Computed values

Q: What does PBEsol + Boltzmann transport with a constant mean free path give for Ga5Ni in I4/mcm, no. 140 (r2SCAN-relaxed structure) (remark: the same calculation in r2SCAN missed its lab check; the mean Hall coefficient's sign depends on the scattering that is assumed; so anisotropic that a polycrystal's value can lie far from the mean)?
A: The ordinary weak-field Hall coefficient at 295 K (negative if electron-like) (field along a) is 0.805 ×10⁻¹⁰ m³/C, the ordinary weak-field Hall coefficient at 295 K (negative if electron-like) (field along c) is -3.77 ×10⁻¹⁰ m³/C and the ordinary weak-field Hall coefficient at 295 K (negative if electron-like) (averaged over directions) is -0.720 ×10⁻¹⁰ m³/C.

Q: What does rev-vdW-DF2//r2SCAN+rVV10 give for the reaction [C2H3O2]* + MoF6 → F* + [C2H3O2]MoF5* at a full inhibitor layer of acetic acid (bound by AcOH + OH* → C2H3O2* + H2O; 5.4 per nm²), less one molecule per cell, on amorphous Al2O3 with 7.2 OH per nm² (1.11 nm² cell) (remark: not checked against measurements; one patch of a glass that a learned potential made; the reference layer relaxed to a lower form; the slab has a lower form)?
A: The reaction energy (from the separated reactants to the adsorbed products) is 0.20 eV.

Q: What does r2SCAN+rVV10 give for Cu lattice-matched in-plane to an Ni(100) substrate (3 ML)?
A: The work function is 4.69 eV, the shortest distance from the first layer to substrate Ni is 2.50 Å, the Bader charge per atom of the first layer is 0.01 e, the magnitude of the top layer's Hirshfeld spin moment per atom is 0.00 μB and the top layer's d-band centre relative to the Fermi level is -2.56 eV.

Q: What does r2SCAN+rVV10 give for the O2/monoclinic HfO2(-111) adsorption system, bare surface (associative (non-dissociative) adsorption at 0.76 nm⁻²)?
A: The net Bader charge on the adsorbate is -0.02 e, the vacuum level shift on adsorption is -0.15 eV and the magnitude of the adsorbate's Hirshfeld spin moment is 1.93 μB.

Q: What does r2SCAN+rVV10 on rescaled rev-vdW-DF2 geometries give for an interstitial C atom beneath the W(110) surface (energetically most favourable site 2.15–4.3 Å into the slab, at 1.8 C atoms per square nanometre) (remark: the same calculation in rev-vdW-DF2 missed its lab check on pure metals)?
A: The absorption energy (C taken from gaseous CH4 minus 2 H2, negative if exothermic) is 3.20 eV and the energy relative to C on the surface is 2.28 eV.

Task: estimate the optB88-vdW//r2SCAN+rVV10 result for the reaction [C4H7O2]* + HfCp(NMe2)3 → NMe2* + [C4H7O2]Hf(C5H5)(NMe2)2 (HfCp(NMe2)3 = (cyclopentadienyl)tris(dimethylamido)hafnium) at a full inhibitor layer of butanoic acid (bound by nPrCOOH + OH* → C4H7O2* + H2O; 3.4 per nm²), less one molecule per cell, on a-SiO2 slab with 4.1 surface OH per nm² (slab cell with a surface area of 1.45 nm²) (remark: not checked against measurements; one patch of a glass that a learned potential made; the separated products may be too high; the slab has a lower form).
Answer: reaction energy (from the separated reactants to the separated products) -0.41 eV

Q: What does DD-RSH-CAM give for La on C's site in C in Fd-3m (remark: not converged with the cell's size; less sure for a partly filled d or f shell; a charge may not be stable; this method missed its lab check)?
A: The transition level above valence band (+2/+1) is 0.26 eV and the transition level below conduction band (+2/+1) is 5.30 eV.

Task: estimate the DFT-PBEsol result for a single Ru adatom on Mo(110) with 0.25 ML Ir substituted into the top layer (remark: the same calculation in r2SCAN+rVV10 missed its lab check on metal adatoms; the added element's arrangement is assumed).
Answer: adsorption energy from the free atom (negative if bound) -7.149 eV

Task: estimate the harmonic transition-state theory on rev-vdW-DF2 result for the ligand-dissociation step Ir(cyclo[CCH2CH2CHCHCH2CH2CH])* ⟶ Ir* + cyclo[CCH2CH2CHCHCH2CH2CH]* at the Ir(111) surface (remark: this method missed its lab check on barriers; the barrier may be too low, as DFT didn't follow the whole path; a much lower path may exist; DFT didn't follow the whole path).
Answer: log10 of the forward rate constant in s⁻¹ (200 °C) -5.1, log10 of the forward rate constant in s⁻¹ (300 °C) -1.8, log10 of the forward rate constant in s⁻¹ (400 °C) 0.5 and log10 of the backward rate constant in s⁻¹ (300 °C, per site at unit coverages) 7.9

Q: What does PBEsol with a finer k-mesh on r2SCAN+rVV10 geometries give for a polar Pca2_1 ZrO2(001) slab between the (111) faces of two rhodium electrodes shorted together (8 cation layers, mismatch taken up by straining the fcc Rh, abrupt interfaces, no domain walls, P = 0 taken at cubic fluorite) (remark: the same calculation in HSE06 missed its lab check)?
A: The electron barrier (interface that the polarization points away from) is 1.76 eV, the electron barrier (interface that the polarization points toward) is 2.10 eV, the hole barrier (interface that the polarization points away from) is 2.09 eV and the hole barrier (interface that the polarization points toward) is 1.74 eV.

Task: estimate the RPBE//PBE0-D3(BJ) result for the gas-phase reaction SiCl2(CH3)2 → SiCl(CH2)(CH3) + HCl (remark: not checked against measurements).
Answer: reaction enthalpy at 298 K 291.6 kJ/mol

Task: estimate the ωB97X-D3(BJ) result for gaseous Ru(EtCp)Et⁻ (doublet, anion of: ethyl(ethylcyclopentadienyl)ruthenium).
Answer: zero-point energy 5.489 eV

Task: estimate the r2SCAN on r2SCAN+rVV10 geometries result for an unsupported 5-cation-layer (011) slab cleaved from ferroelectric o-ZrO2 (Pca21) (bulk polarization along c, pristine surfaces) (remark: not checked against measurements; includes the effect of the field from its faces' net charge; it may have no barrier to the lower form; only metastable).
Answer: excess energy per surface area (mean of both faces, relative to the crystal) 1.704 J/m² and energy relative to the bulk monoclinic (P21/c) phase 854.8 meV per cation

Task: estimate the optB88-vdW//rev-vdW-DF2 result for the reaction cyclo[CH(SiH2)CHCHCHCH]* → cyclo[CH(SiH)CHCHCHCH]* + H* on Si-terminated ZrSi2(021) (axes c < a < b) (remark: not checked against measurements).
Answer: reaction energy (each species adsorbed separately) -0.23 eV

Q: What does DFT-r2SCAN give for a Zn atom (with a share of the trapped electrons; neighbours O at 1.95, 2.03 and 2.06 Å; nearest metal Ga at 2.42 Å; 1.85 Å from the defect) at an O vacancy (charge 0; the missing O was bonded to 1 In, 1 Ga and 2 Zn; nearest metals Ga at 1.8 Å, Zn at 1.9 Å, Zn at 2.4 Å, In at 2.5 Å and In at 3.4 Å) in amorphous In-Ga-Zn oxide (In:Ga:Zn = 3:1:2) (remark: a learned potential made the glass)?
A: The gain of s electrons in the atom's sphere (relative to the same atom without the defect) is 0.07.

Task: estimate the a collision-limit estimate on PBE0-D3(BJ) result for the gas-phase reaction BMe(NH2)2 → BMe(NH2) + NH2 (remark: not checked against measurements).
Answer: log10 of an upper bound on the high-pressure rate constant in s⁻¹ (200 °C) -38.3, log10 of an upper bound on the high-pressure rate constant in s⁻¹ (300 °C) -28.3 and log10 of an upper bound on the high-pressure rate constant in s⁻¹ (400 °C) -21.3